Calculated properties

Within DFT (PBEsol), Zn_Ag in a sheet of Ag2HfCl6 (1/8 substitution) is found to have an energy of substitution of 0.16 eV.
Hf substituting for W in WRh3 in P63/mmc (1 in 6) was studied in r2SCAN+SOC (remark: doubtful: it includes the strain energy of another functional's geometry), where its energy of substitution equals -2.17 eV.